PtRh4Ti5 (P4/mmm); DFT-HSE06; frequency of the lowest Γ-point optical mode (negative values denote imaginary frequencies) 48.88 1/cm
ZrO2 (R-3m); rVV10; frequency of the lowest Γ-point optical mode (negative values denote imaginary frequencies) 110.5 1/cm
monoclinic Ba2SnI6 (barium tin iodide) (#12); r2SCAN+rVV10; frequency of the lowest Γ-point optical mode (negative values denote imaginary frequencies) -34.73 1/cm
rhombohedral intermetallic Hf2W3Mn (#166); AM05; frequency of the lowest Γ-point optical mode (negative values denote imaginary frequencies) 115.6 1/cm